Computed values

| compound | symmetry | case | theory | remark | result |
|---|---|---|---|---|---|
| CrFeZnTl | P4mm, #99 | - | DFT (PBE) | not the ground state; doubtful | density of states at the Fermi level 0.648 states/eV per atom; spin polarization ratio near the Fermi energy -2.14 % |
| AgAl | Pmmn, #59 | (010) biaxial strain, ε∥ = +2.4%, ε⊥ = 0 | DFT (PBEsol) | - | density of states at the Fermi level 0.259 states/eV per atom |
| In2SbBi | P4mm, #99 | external pressure of 6 GPa | vdW-DF2 | - | density of states at the Fermi level 0.284 states/eV per atom; mean Fermi speed 6.399 10⁵ m/s |
| Zr3N | R-3c, #167 | - | DFT (PBEsol) | - | density of states at the Fermi level 0.825 states/eV per atom; shear modulus (VRH average) 69.21 GPa; Hill Young's modulus EH 178.6 GPa; elastic stiffness coefficient c11 231.8 GPa; elastic stiffness coefficient c12 95.95 GPa; elastic stiffness coefficient c13 96.80 GPa |
| dhcp Cu | - | - | DFT-LDA | - | density of states at the Fermi level 0.298 states/eV per atom; mean Fermi speed 9.892 10⁵ m/s |
| fluorite-type NiSi2 | - | - | DFT (PBE) | - | density of states at the Fermi level 0.303 states/eV per atom; mean Fermi speed 6.930 10⁵ m/s; shear modulus (VRH average) 48.77 GPa; Hill Young's modulus EH 131.4 GPa; elastic stiffness coefficient c11 180.6 GPa; elastic stiffness coefficient c12 124.6 GPa |
| gamma-TiCu | P4/nmm, #129 | +0.5% biaxial strain parallel to (100) | DFT (PBEsol) | - | density of states at the Fermi level 0.620 states/eV per atom; mean Fermi speed 3.916 10⁵ m/s; E_strained − E_unstrained 0.201 meV/atom; average in-plane normal stress (+ tensile, − compressive) 0.837 GPa |
| RuRh | R-3m | - | DFT (PBE) | - | density of states at the Fermi level 1.039 states/eV per atom; mean Fermi speed 6.285 10⁵ m/s; ΔE relative to P2/m 51.29 meV/atom |
| Hf3CoNi2P3 | Amm2, #38 | - | LDA (VWN) | - | density of states at the Fermi level 0.572 states/eV per atom |
| LaCo2As2 | I4/mmm, #139 | constrained to the LaCo2P2 lattice | DFT (PBEsol) | - | density of states at the Fermi level 0.940 states/eV per atom; spin polarization ratio near the Fermi energy 36.69 %; maximum local spin moment 0.217 μB |
| Pb2HfNbO6 | P4/mmm, #123 | - | revTPSS | - | density of states at the Fermi level 0.402 states/eV per atom |
| CSi2 | C2/m | - | DFT (PBE) | - | density of states at the Fermi level 0.196 states/eV per atom |